Calculated properties

At the HSE06+BSE level, N (C2/c) (at 4 GPa) shows a binding energy E_bind of the lowest momentum-direct exciton of 4.897 eV, an excitation energy of the lowest-lying bright excitonic state of 7.462 eV and a BSE refractive index at 589 nm of 1.519. In experiments on N2 (solid) at ambient pressure, the refractive index is 1.22 (4 K).
According to G0W0+BSE, Ge2H6O2S (Cmcm, No. 63) ([010] axis strained uniaxially by -1.5%) has a binding energy E_bind of the lowest momentum-direct exciton of 1.153 eV, an excitation energy of the lowest-lying bright excitonic state of 4.596 eV and a BSE refractive index at 589 nm of 1.779.